According to harmonic transition-state theory on rev-vdW-DF2, the AlH dissociation step on Al-terminated Al₃Ti(110) (AlH(a) → Al(a) + H(a)) (remark: this method missed its lab check on barriers) has a log10 of the forward rate constant in s⁻¹ at 200 °C of 6.3, a log10 of the forward rate constant in s⁻¹ at 300 °C of 7.5, a log10 of the forward rate constant in s⁻¹ at 400 °C of 8.3 and a log₁₀(k_−1/s⁻¹), reverse step, per site with θ = 1 for each reacting adsorbate, T = 300 °C of 8.3.

According to r²SCAN+rVV10, a 6-atom In cluster on W(110) (lowest heaped or upright form) has a minimum In-In interatomic distance in the cluster of 2.93 Å, a nearest-neighbour distance to surface W of 2.71 Å, an overall charge state of the cluster from Bader charge analysis of 0.23 e, a Hirshfeld-partitioned net spin moment on the supported cluster of 0.0 μB and a cluster/support interaction energy with the isolated cluster kept at its adsorbed geometry (positive for attraction) of 12.12 eV.

According to RPBE on r²SCAN geometries, Sn migration by the interstitial mechanism in WSi2 (I4/mmm) (remark: not checked against measurements; a lower, disordered structure isn't counted) has an in-plane migration barrier, (001) plane of 2.27 eV and an upper bound on the barrier to 3D long-range migration, E_m of 3.46 eV.

According to ωB97X-D3(BJ), gaseous C6H5Cl⁺ (doublet, cation of: chlorobenzene) has a ZPE correction of 2.481 eV.

According to LAK, HfOsSi (P-62m) (remark: not checked against measurements; the lattice has imaginary phonons at 295 K in one or more functionals) has a Sharvin conductance per unit area through the (0001) plane of 0.812 ×10¹⁵ S/m², a Sharvin conductance per unit area through the (101̄0) plane of 0.262 ×10¹⁵ S/m², a Sharvin conductance per unit area through the (112̄0) plane of 0.260 ×10¹⁵ S/m², a Sharvin conductance per unit area through the (101̄1) plane of 0.708 ×10¹⁵ S/m² and a mean ballistic G/A, averaged over all planes of 0.509 ×10¹⁵ S/m².

At the r²SCAN-D4//PBE0-D3(BJ) level, the gas-phase reaction Bi(NMe2)3 + NH3 → Bi(NH2)(NMe2)2 + HNMe2 (remark: not checked against measurements; the barrier from the reactants' complex may be much higher) shows an enthalpy of activation at 298 K (one step, relative to separated reactants) of 39.6 kJ mol⁻¹.

At the RPBE level, an isolated Cu adatom on Ta(110) whose top layer contains Zr at a fraction of 1/4 (remark: the same calculation in r2SCAN+rVV10 missed its lab check on metal adatoms; the added element's arrangement is assumed) shows an atomic adsorption energy with respect to the isolated atom (negative means binding) of -3.371 eV.

According to DFT-PBEsol, the band of the bend of NH bonded to two Si (mixed with the antisymmetric Si-N stretch of NH bonded to two Si; one mode per cell) at the reacting site after the step N-H* + Hf(NMe2)4 → N-Hf(NMe2)3* + HNMe2 on β-Si₃N₄(0001) with 6.0 NH₂/nm² and 6.0 NH/nm² (lateral cell size 1.5 nm²) (remark: such values missed their lab check in r2SCAN+rVV10; the product may have lower forms) has a harm. freq. of 1113 cm^-1.

At the DFT (r2SCAN) level, a freestanding (111) thin film (t = 0.69 nm) of aluminium (Al) (Fm3̄m, cubic) (3 atomic planes, ordered array of 7.3 Cl adatoms per nm² on the upper surface) (remark: partly reconstructed from the ideal cut) shows a DOS(E_F) normalised by the number of atoms in the conductor of 0.430 states/(eV atom).

At the PBE0-D3(BJ) on r²SCAN+rVV10 geometries level, one Ar atom in a-Si₄O₅N₂ (remark: not checked against measurements; a learned potential made the glass) shows a ΔE_sol (free gas → lowest-energy site, negative if exothermic, median over 5 cells) of -0.04 eV.

At the RPBE level, hcp zinc metal (remark: not checked against measurements) shows a spin-summed Fermi surface area of 31.8 Å⁻², an average Fermi velocity of 15.6 ×10⁵ m/s and a density of states at the Fermi level of 0.214 states/(eV atom).

According to DFT (r2SCAN), an O atom (neighbours Ga at 1.88 Å (which has 3 O), Zn at 1.96 Å (4 O), In at 2.24 Å (5 O), Zn at 2.31 Å (4 O); 2.24 Å from the defect) at an O vacancy (charge 0; the missing O was bonded to 2 In, 1 Ga and 1 Zn; nearest metals Ga at 1.5 Å, In at 1.9 Å, Zn at 2.0 Å, In at 2.6 Å and Ga at 3.0 Å) in amorphous In-Ga-Zn oxide (In:Ga:Zn = 3:1:2) (remark: not checked against measurements; a learned potential made the glass; with the core hole its sign may differ) has an initial-state chemical shift of the O 1s binding energy from its mean in the defect-free film of 0.32 eV and an O 1s BE shift (initial state only, same atom, defective minus pristine) of 0.57 eV.

According to DFT (r2SCAN), diffusion of P along the fcc Cu Σ5 (310)[001] symmetric tilt GB (remark: this method missed its lab check) has an energy change on segregation from the lowest-energy site in bulk Cu (negative if energetically favourable) of -0.77 eV.

At the transition-state theory on r²SCAN+rVV10 level, the reaction [C4H11O3P]* + Ru(chd)(CO)3 → [C4H11O3P]Ru(chd)(CO)2* + CO (Ru(chd)(CO)3 = tricarbonyl(1,3-cyclohexadiene)ruthenium) at a full inhibitor layer of butylphosphonic acid (bound by BuPO3H2 → PC4H10O3* + ½ H2; 5.7 per nm²) on pristine Ru(0001) (surface cell area 1.57 nm², p = 10 Pa) (remark: not checked against measurements; from a constrained structure, not a true saddle; the reference layer relaxed to a lower form; with estimated vibrations) shows a base-10 logarithm of the unimolecular rate constant from the adsorbed state in s⁻¹ at 250 °C of -66.2.

According to HSE06 on r²SCAN geometries, GaN (P63mc) with Be on 6.25% of the Ga sites (2.7×10²¹ cm⁻³) (periodic array of neutral dopants, at the undoped r2SCAN lattice, no spin-orbit coupling) (remark: not checked against measurements) has a relative band velocity at E_F (doped/undoped, with the dopant-array band-folding correction) of 1.05, an unfolded spectral weight at the Fermi wave vector k_F of 76 %, a fraction of the band's weight on beryllium at the Fermi surface of 1.5 % and a site-projected band weight at the Fermi surface (replaced atom, before doping) of 1.5 %.

At the harmonic transition-state theory on RPBE//rev-vdW-DF2 level, Ti(NH₂)F₄* dissociation to Ti(NH)F₄* + H* on the TiN(100) surface exposing both N and Ti shows a log10 of the forward rate constant in s⁻¹ at 200 °C of -0.5, a log10 of the forward rate constant in s⁻¹ at 300 °C of 1.8, a log10 of the forward rate constant in s⁻¹ at 400 °C of 3.5 and a log₁₀(k_−1/s⁻¹), reverse step, per site with θ = 1 for each reacting adsorbate, T = 300 °C of 7.1.